DFT results

According to HSE06, the Lu_Hf-Sn_Hf associate in m-HfO2 (charge 0, spin 1/2, about C1 symmetry, nucleus: O with 3 Hf at 2.04 to 2.13 Å, 2.79 Å from the atom with the most spin) has an integrated p spin density inside the atomic PAW sphere of 0.018 electrons.

According to DD-r2SCAN, a Sb_Zr center in baddeleyite (O2Zr) (overall spin moment 1 μB when the defect charge is 0, 0 μB when it is -1) (remark: one charge is never the lowest (negative U); the host also self-traps holes; such values missed their lab check) has a vertical transition energy for radiative hole capture, initial charge state -1 of 2.05 eV and a vertical photoionisation energy for hole release from charge state 0 of 4.48 eV.

At the r2SCAN level, NaCl-type ZnO with Y on 4.17% of cation sites, compensated by 2.08% cation-site vacancies (zero stress, one Zn45Y2O48 special quasirandom structure (SQS)) (remark: not checked against measurements) shows an a of 4.294 Å.

According to ωB97M-V/SMD//B3LYP-D4, OH⁻-driven cleavage of the Si-O linkage of SiH3-OH in water (associative pathway, 3 additional explicit waters, etchant concentration 1 mol/L) (remark: this method missed its lab check; the change with temperature is unreliable) has a Gibbs free energy barrier at 80 °C (largest rise from the reactants or any preceding minimum) of 51.4 kJ mol⁻¹ and a log₁₀(k_TST/s⁻¹) per bond (80 °C, [etchant] = 1 M) of 5.3.

At the HSE06 level, O vacancy with 2 added H atoms near the amorphous HfO2/amorphous SiO2 interface (1.5 Å into the a-SiO2 from interface 1) (remark: one site in one model; shallow levels aren't counted; the passivant doesn't stay bonded at the defect; includes a wider rearrangement of the stack; its depth differs with its charge) shows a stable charge state q at EF = EV (amorphous HfO2) of 4 e and a stable charge state at the CBM of amorphous HfO2 of 0.00 e.

At the LAK on r2SCAN geometries level, an O atom (bonded to 4 In at 2.11 to 2.53 Å) in amorphous In-Ga-Zn-O (In:Ga:Zn = 10:1:1) (non-defective cell, melt-quench realization 7) (remark: such values missed their lab check; a learned potential made the glass) shows a nuclear quadrupole coupling constant C_Q of ¹⁷O of -0.89 MHz.

At the HSE06 level, the Al_Ge-N_O associate in alpha-quartz GeO2 (P3121, No. 152) (lowest formation energy configuration for each q) (remark: the pair may not be bound; not checked against measurements) shows an ε(0/-) − Ev of 3.00 eV, a dε(0/-1)/dP, referenced to the VBM of -23 meV/GPa and a pressure coefficient of the (0/-1) transition level relative to the conduction band, as depth below the CBM of 79 meV/GPa.

At the harmonic transition-state theory on RPBE//rev-vdW-DF2 level, the reaction CH3CCHC* → CH2CCHC* + H* on Al-terminated Ni2Al3(10-11) shows a log10(k1/s⁻¹), forward step, T = 200 °C of 0.3, a log10(k1/s⁻¹), forward step, T = 300 °C of 2.4, a log10(k1/s⁻¹), forward step, T = 400 °C of 3.9 and a base-10 logarithm of the per-site reverse rate constant in s⁻¹ at 300 °C and unit coverages of 4.9.